| Compound | Symmetry | Theory | Remark | Bulk over shear modulus | Longitudinal sound speed [km/s] | Transverse sound speed [km/s] | Mean sound speed [km/s] | Debye temperature [K] | Minimum lattice thermal conductivity [W/(m K)] |
|---|---|---|---|---|---|---|---|---|---|
| Fe6NiPt5 | Immm | r²SCAN | metallic, and in good metals electrons carry most of the heat | 2.57 | 4.79 | 2.42 | 2.72 | 340 | 0.95 |
| Cr2MnZnN | Amm2 | r²SCAN | metallic, and in good metals electrons carry most of the heat | 1.46 | 6.17 | 3.69 | 4.09 | 524 | 1.4 |
| ErPtGa | Pnma | r²SCAN | metallic, and in good metals electrons carry most of the heat | 3.59 | 3.74 | 1.68 | 1.90 | 212 | 0.56 |
| Ba6Pt2Ag | R3 | r²SCAN | metallic, and in good metals electrons carry most of the heat | 2.00 | 2.31 | 1.27 | 1.41 | 116 | 0.21 |
| BaSr2AsN | P4/mmm | r2SCAN+rVV10 | - | 1.33 | 4.58 | 2.80 | 3.10 | 304 | 0.62 |
| AgCu2TaSe4 | P-42m | r2SCAN+rVV10 | - | 1.88 | 3.06 | 1.71 | 1.90 | 196 | 0.43 |
| Al2V2O7 | C2/c | r2SCAN+U | - | 2.43 | 7.73 | 3.98 | 4.46 | 590 | 1.7 |
| NbCr4Ga | F-43m | r²SCAN | metallic, and in good metals electrons carry most of the heat | 2.30 | 6.70 | 3.51 | 3.93 | 496 | 1.4 |
| Mg5Zr | P4/mmm | r²SCAN | metallic, and in good metals electrons carry most of the heat | 1.63 | 5.75 | 3.34 | 3.71 | 392 | 0.87 |
| Y5NiAg4 | P4/mmm | r²SCAN | metallic, and in good metals electrons carry most of the heat | 2.58 | 4.09 | 2.07 | 2.32 | 243 | 0.57 |
| Hf2CuBi3 | P-4m2 | r²SCAN | metallic, and in good metals electrons carry most of the heat | 2.09 | 3.42 | 1.85 | 2.06 | 214 | 0.48 |
| MnTiO4 | I-4m2 | r2SCAN+U | - | 2.48 | 8.36 | 4.28 | 4.80 | 644 | 1.9 |
| Pd6B | C2/c | r²SCAN | metallic, and in good metals electrons carry most of the heat | 4.13 | 4.57 | 1.95 | 2.21 | 273 | 0.81 |
| Y5Bi4Sb | Immm | r2SCAN+rVV10 | metallic, and in good metals electrons carry most of the heat | 1.62 | 3.85 | 2.24 | 2.48 | 236 | 0.47 |
| Lu11Y5O24 | C2 | r²SCAN | - | 2.22 | 5.63 | 2.99 | 3.34 | 411 | 1.1 |
| LaY4Mg | P4/mmm | r²SCAN | metallic, and in good metals electrons carry most of the heat | 1.46 | 4.06 | 2.43 | 2.69 | 251 | 0.49 |